{"compound": "Os/Ru(0001) at −2% strain, 50 °C, 5 Pa", "method": "VASP (RPBE)", "remark": "counted from water less hydrogen", "energy of O(ads) [eV]": 0.14}
{"compound": "+1%-strained Pt/Ru(0001) surface at 3000 Pa and 300 °C", "method": "Our DFT code (PBE)", "remark": "counted from water less hydrogen", "energy of O(ads) [eV]": 1.85}
{"compound": "Os(0001) (T = 25 °C, p = 100 Pa)", "method": "Our DFT code (PBE)", "remark": "counted from water less hydrogen", "energy of O(ads) [eV]": -0.06}
{"compound": "Pt/Rh(111) at 160 °C and 100 Pa", "method": "Our DFT code (PBE)", "remark": "counted from water less hydrogen", "energy of O(ads) [eV]": 1.92}
{"compound": "Cu(111) at +2% strain, 400 °C, 100 Pa", "method": "RPBE", "remark": "counted from water less hydrogen", "energy of O(ads) [eV]": 0.95}
{"compound": "−1%-strained Cu/Ir(111) surface at 10000 Pa and 150 °C", "method": "Our DFT code (PBE)", "remark": "counted from water less hydrogen", "energy of O(ads) [eV]": 0.57}
{"compound": "+1.5%-strained Cu/Ni(111) surface at 100 Pa and 200 °C", "method": "RPBE", "remark": "counted from water less hydrogen", "energy of O(ads) [eV]": 1.10}
{"compound": "Ag(111) (T = 150 °C, p = 100 Pa)", "method": "Our DFT code (PBE)", "remark": "counted from water less hydrogen", "energy of O(ads) [eV]": 2.21}